Computed values

We ran SevenNet-l3i5 (machine-learned potential) on N substituting for O (1-fold site) in a sheet of CuSO4 (1 in 16) (remark: not the ground state) and found that its energy of substitution is 3.7 eV.
When a Sc substitutional on Pt (ScPt) (next to 12 Pt) in Pt$_7$Cu (Fm$\bar{3}$m, No. 225) (1/28 substitution) is calculated with DFT-PBEsol, the density of states N(E) averaged over approximately E$_F$ ± 0.4 eV is 1.066 states/eV per atom.
When CdSbO$_2$Cl (P2$_1$/m, No. 11) is calculated with MACE-MPA-0 (machine-learned potential), the Hill-averaged shear modulus G$_H$ is 17.63 GPa, the E$_{Hill}$ is 47.88 GPa, the Poisson's ratio (Voigt–Reuss–Hill average) is 0.358, the polycrystalline longitudinal sound velocity is 3.848 km s⁻¹, the polycrystalline transverse sound velocity is 1.810 km s⁻¹ and the Debye temperature (elastic) is 228.8 K.
When Sc$_3$Co$_2$Zn (P4/mmm, No. 123) is calculated with DFT-PBEsol, the elastic modulus C$_{33}$ is 156.8 GPa, the elastic modulus C$_{44}$ is 55.21 GPa, the Poisson's ratio (Voigt–Reuss–Hill average) is 0.296, the polycrystalline longitudinal sound velocity is 5.642 km s⁻¹, the polycrystalline transverse sound velocity is 3.039 km s⁻¹ and the Debye temperature (elastic) is 403.4 K.
When a (10$\bar{1}$0)-oriented surface of TaFeGe (P$\bar{6}$2m, No. 189) (t$_{film}$ = 21.4 Å) is calculated with DFT-PBEsol, the mean nearest-neighbour distance is 2.457 Å, the slab thickness between the outermost nuclei is 20.28 Å and the closest atom–atom distance is 2.305 Å.
We ran SevenNet-l3i5+D3(BJ) (machine-learned potential) on Ti$_4$Co$_3$IrAs$_4$ (P$\bar{4}$3m, No. 215) and found that its E$_{form}$ is -0.8 eV/atom.
When TiSiO4 (P63mc) is calculated with PBEsol+U, the conduction-band effective mass is 3.14 m₀.
When a neutral As interstitial ($\mathrm{As_{i}}$) in Ta$_3$MoAsP$_3$ (Amm2, No. 38) (pure-element reservoirs, 24-atom supercell) is calculated with DFT-r2SCAN, the E$_{form}$ is 6.9 eV.
When Hf$_4$O (Fdd2, No. 43) is calculated with r2SCAN+rVV10 (remark: doubtful: it includes the strain energy of another functional's geometry), the E$_{form}$ is -1.2 eV/atom.
When a (11$\bar{2}$0)-oriented surface of Al$_5$P$_2$AsSb$_2$ (R3m, No. 160) (t$_{film}$ = 6.1 Å) is calculated with GAM, the conduction band minimum below the vacuum level is 4.7 eV.
We ran DFT-PBEsol on a (10$\bar{1}$0)-oriented surface of IrGa$_2$ (P$\bar{6}$2m, No. 189) (t$_{film}$ = 12.3 Å) and found that its density of states N(E) averaged over approximately E$_F$ ± 0.2 eV is 0.431 states/eV per atom.
When the (010) surface of Zn5SeTe4 (Cm) (6.4 Å film) is calculated with DFT-PBEsol, the surface energy γ is 0.4 J m⁻².